Simulation summary

Q: What does r2SCAN+rVV10//rev-vdW-DF2 give for the reaction Co(CH2CHCH2)* → Co* + CH2CHCH2* on Co/Si-terminated CoSi(100) precovered with 15.4 Si per nm² (1.17 nm² cell) (remark: the same calculation in rev-vdW-DF2 missed its lab check on clean surfaces' barriers; the surface itself rearranges; the layer rearranges into a higher form than its reference, and a lower one may exist; the energy of spin polarization is rev-vdW-DF2's; the slab's lower magnetic state isn't used)?
A: The activation barrier from the adsorbed reactant is 1.02 eV and the reverse activation barrier from the separately adsorbed products is 2.42 eV.

Task: estimate the optB88-vdW//rev-vdW-DF2 result for CH$_{2}$C(C)C(CHC)CHCHCC* on Ru(10$\bar{1}$1) (remark: the same calculation in rev-vdW-DF2 missed its lab check).
Answer: formation energy (against CH4(g) and H2(g)) 9.36 eV